{"formula": "HfTiV2O8", "sg": "C222", "case": "-1.5% biaxial strain in the (010) plane", "xc": "DFT (PBE)", "D(E) averaged from about 0.4 eV below to about 0.4 eV above EF [states/eV per atom]": 0.410, "electron spin polarization in an energy window around EF [%]": 94.69, "maximum spin magnetic moment on a single atom [μB]": 0.987}